crystal  space group  system  theory  result
ScAlO3 (scandium aluminate)  R3c, no. 161  temperature: 300  Boltzmann equation in PET-MAD, on a structure that the potential relaxed and DFT didn't  share of the lattice thermal conductivity that is tunnelling between modes at 300 K by the Boltzmann equation in a learned potential 4 %; share of the heat-carrying phonons' scattering that is by four-phonon collisions at 300 K by the Boltzmann equation in a learned potential 3 %; free path beyond which half of the heat is carried at 300 K by the Boltzmann equation in a learned potential 38.8 nm
La2UO6  P-3m1  temperature: 300  Boltzmann equation in PET-OMat, on a structure that the potential relaxed and DFT didn't  share of the lattice thermal conductivity that is tunnelling between modes at 300 K by the Boltzmann equation in a learned potential 10 %; share of the heat-carrying phonons' scattering that is by four-phonon collisions at 300 K by the Boltzmann equation in a learned potential 5 %; free path beyond which half of the heat is carried at 300 K by the Boltzmann equation in a learned potential 12.5 nm
monoclinic ZrO2  P21/c  temperature: 300, grain: 20  Boltzmann equation in PET-MAD, on a structure that the potential relaxed and DFT didn't  share of the lattice thermal conductivity that is tunnelling between modes at 300 K by the Boltzmann equation in a learned potential 5 %; share of the heat-carrying phonons' scattering that is by four-phonon collisions at 300 K by the Boltzmann equation in a learned potential 4 %; free path beyond which half of the heat is carried at 300 K by the Boltzmann equation in a learned potential 21.3 nm; mean lattice thermal conductivity in grains of 20 nm at 300 K by the Boltzmann equation in a learned potential 5.17 W/(m K)
CrAl2O6  R3m, no. 160  temperature: 300  Boltzmann equation in PET-OMat, on a structure that the potential relaxed and DFT didn't  share of the lattice thermal conductivity that is tunnelling between modes at 300 K by the Boltzmann equation in a learned potential 6 %; share of the heat-carrying phonons' scattering that is by four-phonon collisions at 300 K by the Boltzmann equation in a learned potential 5 %; free path beyond which half of the heat is carried at 300 K by the Boltzmann equation in a learned potential 46.5 nm